At the HSE06 on r2SCAN geometries level, an O atom (bonded to 2 In and 1 Ga; 3.78 Å from the defect) at interstitial H (charge -1; as H on metal; nearest metals Ga at 1.7 Å, In at 2.1 Å, In at 2.1 Å, In at 2.9 Å and Ga at 3.2 Å) in In-Ga-Zn oxide (amorphous, 3:2:1 metal atomic ratio) (remark: such values missed their lab check; a learned potential made the glass; usually not the lowest form at this charge) shows an oxygen-17 quadrupolar coupling C_Q of 2.00 MHz. At the ωB97X-D3(BJ) level, the gas-phase protonolysis TS for W(CH3O)Br4 + CH3OH → W(CH3O)2Br3 + HBr (on the S = 1/2 spin surface) shows an imaginary frequency ν‡ (absolute value) of 629 1/cm, a Hirshfeld partial charge summed over the first reactant's atoms of -0.06 e and a sum of atomic spin populations over the first reactant of 0.99. At the transition-state theory on r2SCAN+rVV10 level, the ligand transfer F* + Hacac → acac* + HF, which hands acac to the added Hf atom (originally bonded to 6 F) on (100) HfF4 with one additional HfF4 unit (surface area of 1.52 nm² per cell) (remark: this method missed its lab check on barriers; a higher saddle may lie on the way; a lower path may exist) shows a log10 k (k in s⁻¹) at 150 °C, starting from the adsorbed state of -8.2, a log10 k (k in s⁻¹) at 250 °C, starting from the adsorbed state of -4.1 and a log10 k (k in s⁻¹) at 350 °C, starting from the adsorbed state of -1.3. According to HSE06 on r2SCAN geometries, an In atom (bonded to 6 O; 2.55 Å from the defect) at interstitial H (charge -1; as a hydroxyl; nearest metals In at 2.5 Å, In at 2.5 Å, In at 2.8 Å, In at 3.0 Å and In at 3.3 Å) in amorphous In-Ga oxide (In:Ga = 3:1) (remark: such values missed their lab check, which had only other elements; a learned potential made the glass; it may ionize in a larger cell; metals trap two of the electrons, and in HSE06 such forms are almost never as stable as charge +1; includes a lasting rearrangement of the glass; the sign means little, as η is near 1) has a C_Q (e²qQ/h) of ¹¹⁵In of -200 MHz. According to HISS, a N_O center in zircon-type ZrSiO4 (net spin moment: 1 μB for charge 0, 0 μB for charge -1) (remark: such values missed their lab check) has a full width at half maximum of the emission band at 0 K for electron capture at charge 0 of 0.63 eV and a full width at half maximum of the emission band at 0 K for hole capture at charge -1 of 0.66 eV. According to HSE06 on r2SCAN geometries, magnesium-doped InAlP2 (P-4m2) with [Mg_Al] = 1.4×10²¹ cm⁻³ (12.5% of that sublattice) (ordered alloy, periodic dopants in charge state q = 0, undoped lattice parameters from r2SCAN, w/o SOC) (remark: not checked against measurements) has a hole–dopant scattering potential (rms matrix element × cell volume) for states 0.78 Å⁻¹ apart and 0.21 eV from the band edge of 42 eV Å³. According to DD-PBE0 on HSE06 geometries, a Ru_Ti center in antiferrodistortive SrTiO3 (charge +2, spin 1, about C1 symmetry, nucleus: Ru with 6 O at 1.86 to 1.97 Å, part of the defect and with the most spin) (remark: some of the distortion may be the host's own) has an atomic spin population (Voronoi partitioning) of 1.258 electrons. According to ωB97X-D3(BJ), the transition state of the gas-phase abstraction Ru(CH2CHCH2)2(cod) + CH3 → Ru(cyclo[CH2CH2CHCHCH2CHCHCH])(CH2CHCH2)2 + CH4 (doublet path; cod: 1,5-cyclooctadiene) has a r_C–H (breaking bond) of 1.28 Å, a breaking-bond C-H MBO of 0.56, a r_C–H (forming bond) of 1.44 Å and a MBO of the forming C–H bond of 0.48. According to r2SCAN+rVV10//rev-vdW-DF2, SiH2I2* → SiHI2* + H* on the Si-terminated NbSi2(10-12) surface with 7.8 CH3/nm² preadsorbed (in-plane cell area 1.53 nm²) (remark: the same calculation in rev-vdW-DF2 missed its lab check on clean surfaces' barriers; the surface itself rearranges; the layer rearranges into a higher form than its reference, and a lower one may exist; an adsorbate has partly split; may include a further rebuilding of the surface) has a reverse E_a relative to isolated adsorbed products of 1.72 eV. According to PBEsol on r2SCAN geometries, vacancy-mediated Ir diffusion in TiB2 (P6/mmm) (replacing titanium, with a titanium-site vacancy as its partner) (remark: the same calculation in r2SCAN missed its lab check; may not be converged with the cell's size) has an activation energy for diffusion with a frozen-in vacancy concentration of 4.85 eV. At the HSE06 ΔSCF level, an O atom (bonded to 2 Si at 1.64 to 1.65 Å with an angle of 142°; 2.3 Å from the defect's centre; 0.1 Å into the Si from the interface) at a regular Si-Si bond with added O (charge 0; 1.5 Å into the Si from the interface) in a stack of SiO2/Si(001) (model 3) (remark: atoms' shifts narrowly missed their lab check; one small model of the interface) shows a defect-induced shift in the O 1s binding energy of the same atom of 0.31 eV. According to DD-RSH-CAM, As on O's site in rutile GeO2 (P42/mnm) (remark: a further charge may be stable; this method missed its lab check) has a most positive stable charge of 7 e.